{"formula": "dipotassium hexafluorozirconate", "sg": "Cmcm, orthorhombic", "xc": "r²SCAN", "formation enthalpy [eV per atom]": -3.69}
{"formula": "cesium titanium tungsten oxide (Cs2TiW3O12)", "sg": "R-3m, rhombohedral", "xc": "r²SCAN", "formation enthalpy [eV per atom]": -2.56}
{"formula": "Cu2Al6O5(BO3)4", "sg": "Cm", "xc": "r²SCAN", "formation enthalpy [eV per atom]": -2.71}
{"formula": "niobium manganese carbide (Nb2Mn21C6)", "sg": "Fm-3m, cubic", "xc": "r²SCAN", "formation enthalpy [eV per atom]": 0.00}
{"formula": "potassium thallium protactinium selenide (K3Tl2PaSe6)", "sg": "C2/m, monoclinic", "xc": "r2SCAN+rVV10", "formation enthalpy [eV per atom]": -1.15}
{"formula": "La6NSi2", "sg": "P2_1/c, monoclinic", "xc": "r²SCAN", "formation enthalpy [eV per atom]": -0.74}
{"formula": "intermetallic Nb2PtZn", "sg": "Pmmm, orthorhombic", "xc": "r²SCAN", "formation enthalpy [eV per atom]": -0.41}
{"formula": "intermetallic LaMg2Pd2Ga2", "sg": "R-3m, rhombohedral", "xc": "r²SCAN", "formation enthalpy [eV per atom]": -0.67}
{"formula": "KN3O11Pu", "sg": "C2/c, monoclinic", "xc": "r2SCAN+U", "formation enthalpy [eV per atom]": -1.23}
{"formula": "intermetallic CrPd6Al", "sg": "Cmmm, orthorhombic", "xc": "r²SCAN", "formation enthalpy [eV per atom]": -0.38}
{"formula": "intermetallic ScMgCuGa", "sg": "F-43m, cubic", "xc": "r²SCAN", "formation enthalpy [eV per atom]": -0.37}
{"formula": "intermetallic HfPd12In3", "sg": "P4/mmm, tetragonal", "xc": "r²SCAN", "formation enthalpy [eV per atom]": -0.59}